DFT results

* iPrOH adsorbed on bare monoclinic HfO2(001), coverage 0.95 per nm², intact: ωB97M-V//r2SCAN+rVV10 (remark: the surface is metastable, as it has a lower form; at best metastable, as a reacted form is lower in r2SCAN+rVV10; a bond of the surface opens) adsorption energy (negative if bound) -2.33 eV
* α-cristobalite SiO2(101) with 4.9 single silanols per nm², O atom (in C8H23OSb2Si2; bonded to C and Sb; accepting an H bond from O) of the adsorbed product of the step O-Sb(OEt)2* + Sb(SiMe3)3 → O-Sb(OEt)(Sb(SiMe3)2)* + SiMe3(OEt) (earlier: Sb(OEt)3 binds at O-H and loses OEt as EtOH), coverage 0.61 per nm²: r2SCAN on r2SCAN+rVV10 geometries (remark: the product may have lower forms; less sure, as electrons probably drifted into a level that the hole pulls down) q_Bader(O) with the core hole (hole charge included) -0.71 e, adsorbate Bader electron gain in the core-hole state (overstates charge transfer) 0.13